Computed values

| Compound | System | Method | Remark | Result |
|---|---|---|---|---|
| thermal ALD of RhAl on Al/Rh-terminated RhAl(110) from Rh(acac)3, then Al(CH3CH(CH2)CH3)3 | doses: 10 Pa for 2 s then 100 Pa for 10 s, with 5 s purges, acac: acetylacetonate | a mean-field microkinetic model on optB88-vdW//rev-vdW-DF2 (worse than guessing on published processes) | this model missed its lab check; the model has no sink for the precursor's carbon, so any that stays limits growth; the cycles deposit an excess of the co-reactant's metal, with solid Al2O3 favoured; the co-reactant alone keeps depositing its own metal | net Al growth per cycle (300 °C) 47 atoms/nm²; net Al growth per cycle (400 °C) 310 atoms/nm² |
| thermal ALD of CuAl on Al/Cu-terminated η2-CuAl(001) (axes b < c < a) from Cu(hfac)(vtms), then Al(CH3)2Cl, then H2 | doses: 10 Pa for 2 s then 100 Pa for 10 s then 100 Pa for 10 s, with 5 s purges, hfac: hexafluoroacetylacetonate, vtms: vinyltrimethylsilane, SiC5H12 | a mean-field microkinetic model on optB88-vdW//rev-vdW-DF2 (worse than guessing on published processes) | this model missed its lab check; the precursor already loosens a ligand as it lands; the model has no sink for the precursor's carbon, so any that stays limits growth; saturation is unsure, as dense layers rebuild the surface; no growth of CuAl, with solid Al2O3 favoured; that may be false, as this functional puts deposition too far uphill | net Al growth per cycle (100 °C) 0.00 atoms/nm²; net Cu growth per cycle (100 °C) 0.00 atoms/nm²; net Al growth per cycle (200 °C) 0.00 atoms/nm²; net Cu growth per cycle (200 °C) 0.00 atoms/nm²; net Al growth per cycle (300 °C) 0.00 atoms/nm²; net Cu growth per cycle (300 °C) 0.00 atoms/nm² |
| thermal ALD of Ni2Al3 on Al-terminated Ni2Al3(10-11) using Ni(CH2CHCH2)2 and then Al(C2H5)3 | doses: 10 Pa for 2 s then 100 Pa for 10 s, with 5 s purges | a mean-field microkinetic model on r2SCAN+rVV10//rev-vdW-DF2 (worse than guessing on published processes) | this model missed its lab check; growth from the precursor alone may be false; the precursor already loosens a ligand as it lands; the model has no sink for the precursor's carbon, so any that stays limits growth; saturation is unsure, as dense layers rebuild the surface; no growth of Ni2Al3, with solid C favoured; that may be false, as this functional puts deposition too far uphill; a gap in growth may be false, as a full layer can jam in the model | net Al growth per cycle (200 °C) 0.00 atoms/nm²; net Ni growth per cycle (200 °C) 0.00 atoms/nm² |